Simulation summary

Calculations on Au1 Ba1 La2 (No. 99) with hybrid DFT (HSE06) yield a Debye temperature (elastic) of 136.8 K.
With HSE12, we obtain for Cd4 Ge1 O8 Sn1 (No. 12) a Debye temperature (elastic) of 379.3 K.
With DFT-PBEsol, we obtain for WRu2Pt (P4/mmm) a Debye temperature (elastic) of 479.9 K.
With DFT-PBEsol, we obtain for ZrIn2Ga (I4/mmm) a Debye temperature (elastic) of 340.4 K.
Calculations on Mg1 O1 Sc2 (No. 166) with DFT-PBEsol yield a Debye temperature (elastic) of 469.6 K.
With DFT-PBEsol, we obtain for Hf2RuZn (P4/mmm) a Debye temperature (elastic) of 304.8 K.
With DFT-PBEsol, we obtain for Cs1 K1 Na2 Te2 (No. 99) a Debye temperature (elastic) of 149.2 K.
With PET-MAD-S 1.6 (machine-learned potential), we obtain for Rb2Mg2H4ClF (I4/mmm) a Debye temperature (elastic) of 404.5 K.
With DFT-PBEsol, we obtain for ordered LaIn<sub>0.5</sub>Al<sub>0.5</sub> (No. 123) a Debye temperature (elastic) of 222.2 K.
Calculations on Au1 Ni1 Ta1 Ti1 (No. 99) with DFT-PBEsol yield a Debye temperature (elastic) of 336.0 K.
With DFT (r2SCAN), we obtain for MgAg2TiSe4 (I-4) a Debye temperature (elastic) of 170.8 K.
Calculations on Mg1 Te1 (No. 59) with DFT-PBEsol yield a Debye temperature (elastic) of 151.0 K.